Simulation summary

WIr3 (Pmmn) by HSE06 hybrid DFT -> computed band gap 0.00 eV
Nb2IrPd, (110) thin film, t ≈ 8 Å, outermost Nb atoms replaced with Ti by DFT (PBEsol) -> computed band gap 0.00 eV
InAl4As2Sb3 (010) surface (Cm), 8.5 Å thick by HSE12 -> computed band gap 1.73 eV
InGa3PSb3 (010) surface (P1), 10.7 Å thick by r²SCAN+SOC -> computed band gap 0.73 eV
AgBiSTe (100) surface (P4/nmm), 7.0 Å thick by HSE06 hybrid DFT -> computed band gap 0.00 eV
Pd3Te (I-4) by HSE03 -> computed band gap 0.00 eV; vs observed: Pd3Te (phase not stated): band gap = 0 eV (a metal, no gap)
In3GaN2As2 (010) surface (Cm), 9.6 Å thick by HSE06 hybrid DFT -> computed band gap 1.07 eV
NbMoN (100) surface (P4/nmm), 9.2 Å thick by HSE06 hybrid DFT -> computed band gap 0.00 eV
RuCoNi (Pmm2), (010) surface, 12.5 Å film by r2SCAN meta-GGA -> computed band gap 0.00 eV
Zr4GaPN2 (P-6m2) by HSE06 hybrid DFT -> computed band gap 0.00 eV
InGa4As2Sb3 (I-4m2), (100) surface, 4.3 Å film by HISS -> computed band gap 1.30 eV
CoPSe (Pbca) by HSEsol -> computed band gap 1.44 eV
TiPt3S3Te5 (Cm) by vdW-DF -> computed band gap 0.00 eV
W3Au (Pm-3n) by HSE12 -> computed band gap 0.00 eV
NbPt4Pd2 (110) surface (C2/m), 10.7 Å thick by HSE06 hybrid DFT -> computed band gap 0.00 eV
NaBeP (P4/nmm) by DFT (PBEsol) -> computed band gap 1.46 eV
RuRhNi2 (100) surface (I-4m2), 7.2 Å thick by HSE06 hybrid DFT -> computed band gap 0.00 eV
RhCoPt2 (R-3m), (10-10) surface, 7.8 Å film by DFT-LDA -> computed band gap 0.00 eV
Fe3Pt2, (001) thin film, roughly 9 Å in thickness, a {100} face of the cubic parent, outermost iron substituted with cobalt by DFT-LDA -> computed band gap 0.00 eV
Sr2LaRh (11-20) surface (R3m), 10.4 Å thick by HSE03 -> computed band gap 0.00 eV
Pu2RuOsB8 (Amm2) by HISS (remark: not the ground state) -> computed band gap 0.00 eV
TaRhCoZn (F-43m), (110) surface, 6.4 Å film by r2SCAN meta-GGA -> computed band gap 0.00 eV
In3GaP3Sb (Amm2) by r²SCAN+SOC -> computed band gap 0.45 eV
BaSr3Zn2 (110) surface (P4mm), 8.3 Å thick by r2SCAN meta-GGA -> computed band gap 0.00 eV